{"formula": "Sr₂CaAg₃", "sg": "P-3m1, #164", "xc": "HSE", "remark": "doubtful: it includes the strain energy of another functional's geometry", "formation energy [eV per atom]": -0.2}
{"formula": "Ta₃WAl₁₂", "sg": "Immm, #71", "xc": "GGA-PBEsol", "formation energy [eV per atom]": -0.3}
{"formula": "Sn₂PtSe₆", "sg": "C2/m, #12", "case": "ultrathin sheet, 1 layer", "xc": "r²SCAN", "remark": "doubtful: it includes the strain energy of another functional's geometry", "formation energy [eV per atom]": -0.4}
{"formula": "Ag₄Ta₃NbO₁₂", "sg": "Im-3m, #229", "xc": "r²SCAN+rVV10", "formation energy [eV per atom]": -2.2}
{"formula": "V₁₂Al₃Sn", "sg": "Fm-3, #202", "xc": "optB88-vdW", "remark": "doubtful: it includes the strain energy of another functional's geometry", "formation energy [eV per atom]": -0.1}
{"formula": "Mg₄Pt₂GaGe", "sg": "P-6m2, #187", "xc": "r²SCAN+rVV10", "formation energy [eV per atom]": -0.7}
{"formula": "Sc10SbAs7Se2", "sg": "Pm", "xc": "BEEF-vdW", "remark": "doubtful: it includes the strain energy of another functional's geometry", "formation energy [eV per atom]": -1.4}
{"formula": "Li3AlGa2O6", "sg": "Cm", "xc": "MACE-MPA-0 (machine-learned potential)", "formation energy [eV per atom]": -2.2}
{"formula": "HfNbIn", "sg": "I4mm", "xc": "HSE", "remark": "doubtful: it includes the strain energy of another functional's geometry", "formation energy [eV per atom]": -0.1}
{"formula": "Ni₂CuAl₅", "sg": "R3m, #160", "xc": "r²SCAN+rVV10", "formation energy [eV per atom]": -0.1}
{"formula": "Y₄ScAu₅", "sg": "P4/mmm, #123", "xc": "r²SCAN", "formation energy [eV per atom]": -0.9}
{"formula": "HfTiTa2Ge2", "sg": "I4mm", "xc": "GGA-PBEsol", "formation energy [eV per atom]": -0.6}